DFT results

| Formula | Symmetry | Case | Functional | Remark | Result | observed |
|---|---|---|---|---|---|---|
| As3NSi3 | P63/m | (0001)-oriented surface, thickness t = 3.8 Å | HSE06@PBE | - | E_vac − E_VBM 6.21 eV | - |
| Ga3InO6 | P1 | - | PBEsol | - | ρ 6.021 g cm⁻³; mean NN distance 1.880 Å; mean nearest-neighbour (NN) distance of indium for a coordination number of 4 2.139 Å | - |
| Sb3ScSe2Te4 | - | Ti atom occupying a Sb lattice site (site 2 of 3) in a sheet, site fraction 1/6 | HSE06 | - | computed gap between the highest occupied and lowest unoccupied levels 1.174 eV; net magnetic moment of the simulation cell (spin only) 1 Bohr magnetons; maximum site-projected spin moment 0.913 Bohr magnetons | - |
| NaH | Fm-3m | (110) surface, 6.8 Å film | r²SCAN+D3(BJ) | - | E_vac − E_VBM 4.41 eV | - |
| CN2NbW2 | P-6m2 | (11-20)-oriented surface, thickness t = 7.2 Å | LDA | - | electronic DOS in a window of about ±0.2 eV centered on the Fermi energy 0.460 states/eV per atom | - |
| CrIP | R3m | 2D form, 1L | rev-vdW-DF2 | - | cleaving energy 0.44 J m⁻² | - |
| Hf2S4Te2Zr | C2/m | - | optB88-vdW | doubtful | me* 0.65 m_0 | - |
| Ge2Si4W3 | C2/m | (001)-oriented surface, thickness t = 9.0 Å | MACE-MPA-0 (machine-learned potential) | - | surface energy σ 2.56 J m⁻² | - |
| In3P2Sb | C2221 | - | PET-MAD-S 1.6 (machine-learned potential) | - | arithmetic mean of the Voigt and Reuss shear moduli 26.91 GPa; E_VRH 69.67 GPa; highest phonon frequency at q = 0 for the cell used in the calculation 312.1 cm^-1 | - |
| Cd3Nb2P2Sb2 | Cmm2 | - | LDA | doubtful: it includes the strain energy of another functional's geometry | energy relative to the composition-weighted average of Nb2Cd3P4 and Nb2Cd3Sb4 in their P-43m forms -26.76 meV per atom | - |
| MgS4SeZn4 | R3m | neutral vacant Zn site (site 3 of 4), 30-site supercell | r2SCAN | doubtful: the moment doesn't fit the electron count, so bands are partly filled on this k-mesh | net magnetic moment of the simulation cell (spin only) 1.75 Bohr magnetons; maximum site-projected spin moment 0.230 Bohr magnetons | - |
| L12 AlFe3 | - | (111)-oriented surface, thickness t = 4.2 Å | MEAM (force field) | - | surface energy σ 1.87 J m⁻² | - |
| GaIn3Se8Tl4 | P-42m | - | PBEsol | - | heat of formation -0.50 eV per atom | - |
| Li4AgCl3Br2 | Immm | - | r2SCAN | doubtful | directionally averaged hole effective mass (harmonic mean) 1.431 m_0 | - |
| HfSe4Ti | P-3m1 | Bi atom occupying a Hf lattice site, site fraction 1/4 | r²SCAN+rVV10 | - | electronic DOS in a window of about ±0.4 eV centered on the Fermi energy 0.292 states/eV per atom | - |
| Nb2O8TaW | P-1 | - | r2SCAN | - | mean nearest-neighbour (NN) distance of tantalum for a coordination number of 6 2.040 Å | - |
| In2PSb | R3m | (11-20)-oriented surface, thickness t = 6.6 Å | SevenNet-l3i5 (machine-learned potential) | - | surface energy σ 0.37 J m⁻² | - |
| MoSi2 (molybdenum disilicide) | - | thin film exposing the (001) face, thickness of about 8 Å, with substitution of the outermost Si by As | PBEsol | - | electronic DOS in a window of about ±0.2 eV centered on the Fermi energy 0.699 states/eV per atom | - |
| BiO2S4Sb3 | - | 2D form | PBEsol | - | mixing energy relative to isostructural Sb2OS2 and Bi2OS2 sheets 19.23 meV per atom | - |
| MgSe3Zn2 | P3m1 | neutral native Mg interstitial, 24-site supercell | LDA | - | computed largest gap near EF 0.381 eV; computed gap between the highest occupied and lowest unoccupied levels 0.000 eV | - |
| Ge3SiSn2 | P3m1 | - | LDA | - | electronic DOS in a window of about ±0.4 eV centered on the Fermi energy 0.068 states/eV per atom | - |
| Al2HgS4 | I41/amd | - | HSE06 | - | computed largest gap near EF 2.305 eV; computed gap between the highest occupied and lowest unoccupied levels 2.305 eV | - |
| Si4TiV | P2/c | - | r²SCAN+rVV10 | - | electronic DOS in a window of about ±0.4 eV centered on the Fermi energy 0.358 states/eV per atom | - |
| CdO (cadmium oxide) | F-43m | - | MACE-MPA-0 (machine-learned potential) | - | heat of formation -1.13 eV per atom | CdO (cubic, Fm-3m): formation enthalpy = -60.86 kcal/mol (298 K) |